Calculated properties

Within harmonic transition-state theory on r2SCAN+rVV10//rev-vdW-DF2, Mo(C6H6)2* dissociation into Mo(C6H6)* and C6H6* on H-precovered Mo(110) (4.6 H/nm²) (1.75 nm² cell) (remark: the same calculation in rev-vdW-DF2 missed its lab check on clean surfaces' barriers; a lower path, on which other bonds change too, may exist; the path may rise further; any barrier to entering the layer is left out; only an estimate, as no saddle converged; may be too fast, as any rise to the separated fragments isn't counted) is found to have a decadic logarithm of the reactive sticking coefficient at 300 °C in the absence of blocking by the layer of 0.0.

Within r2SCAN ΔSCF on r2SCAN+rVV10 geometries, an O atom (in a molecule with no bond to the surface; bonded to C; accepting 2 H bonds from O) of intact adsorbed MeCHO on amorphous SiO2 with 4.1 OH groups/nm² (coverage 0.69 per nm²) (remark: not checked against measurements; one small patch, and a learned potential made the glass; the surface is metastable, as it has a lower form; at best metastable, as a reacted form is lower; less sure, as electrons probably drifted into a level that the hole pulls down) is found to have a core-level O 1s binding-energy shift (relative to O bonded to C in gaseous MeCHO) of 0.58 eV and a final-state (screening) part of the O 1s shift (relative to O bonded to C in gaseous MeCHO) of -1.12 eV.

An O atom (bonded to 1 In, 1 Ga and 2 Zn; to 1 In, 1 Ga and 1 Zn without the defect; 3.71 Å from the defect) at an O vacancy holding one H (charge +1; as H on metal; the missing O was bonded to 1 Ga and 2 Zn; nearest metals Zn at 1.8 Å, Zn at 2.6 Å, Ga at 3.5 Å, Zn at 3.6 Å and Zn at 3.6 Å) in InGaZnO4 in the amorphous state was studied in LAK on r2SCAN geometries (remark: such values missed their lab check; a learned potential made the glass; includes a lasting rearrangement of the glass), where its ¹⁷O C_Q equals 2.94 MHz.

Within DFT-PBEsol, the band of the symmetric N-H stretch of NH2 bonded to Hf and Si (one mode per cell) at the reacting site after the step N-H* + HfCl4 → N-HfCl3* + HCl on Si(100)-(2×1), with one NH2 and one H on each dimer, and every NH2 on the same side of the row (1.2 nm² cell) (remark: not checked against measurements; the product may have lower forms; rough, from few k-points) is found to have an IR intensity per cell summed over both in-plane directions of 34 km/mol.

a single Ru adatom at a B step (with a triangular microfacet), with Zn in every third site of its edge, of Ru(0001) was studied in transition-state theory on RPBE with PBEsol's prefactor (remark: the same calculation in r2SCAN+rVV10 missed its lab check on barriers; functionals disagree on its spin; the added element's arrangement is assumed; the prefactor is assumed, and may be tenfold off), where its step-edge exchange rate per path for adatom descent at 25 °C equals 2.4e+09 s⁻¹, its step-edge exchange rate per path for adatom descent at 100 °C equals 1e+10 s⁻¹, its step-edge exchange rate per path for adatom descent at 250 °C equals 5.3e+10 s⁻¹ and its step-edge exchange rate per path for adatom descent at 400 °C equals 1.3e+11 s⁻¹.

Within r2SCAN+rVV10 on rescaled rev-vdW-DF2 geometries, Ti_Al in RuAl(100) (Al termination, depth 2.8 Å) (remark: the same calculation in rev-vdW-DF2 missed its lab check on pure metals) is found to have a Ti_Al defect formation energy with chemical potentials from solid Ti and solid Al of -0.58 eV and a seg. energy (ref. like site at depth 5.8 Å, negative favors this site) of 0.13 eV.

Within DFT-r2SCAN, the v_{O}–Al_{Hf} complex in monoclinic HfO2 (space group P21/c) (charge -1, on the O site with 4 Hf at 2.14 to 2.25 Å) (remark: such values missed their lab check) is found to have a mean initial-state O 1s binding energy shift of 2 atoms at 3.4 Å from the defect centre, relative to the pristine crystal of -0.04 eV and an initial-state chemical shift of the oxygen 1s binding energy for one atom 4.2 Å from the centre of the defect, referenced to the perfect lattice of -0.22 eV.

Within rev-vdW-DF2//r2SCAN+rVV10, an inhibitor layer of (dimethylamino)trimethylsilane (bound by SiMe3(NMe2) → SiC3H9* + C2H6N*) on bare C54-TiSi2(001) (1.57 nm² cell) (remark: r2SCAN+rVV10 missed its lab check on layers' densities and losses; its electronic state is in doubt; the slab has a lower form) is found to have a ΔE_rxn per added molecule, 0.6 → 1.3 nm⁻² of -1.18 eV and a ΔE_rxn per added molecule, 1.3 → 1.9 nm⁻² of -0.40 eV.

Within DFT-r2SCAN, W_{Zr} in monoclinic O2Zr (space group P21/c) (in its lowest form at each charge) (remark: the supercell may bias an open shell's anisotropy; not checked against measurements) is found to have a linear strain dependence of the formation energy under in-plane biaxial tension on (001), defect charge +1, Fermi level pinned at the valence band edge of 124 meV/% and a strain derivative of the defect formation energy under uniaxial tension along [100], charge state +1, Fermi level at the VBM of 63 meV/%.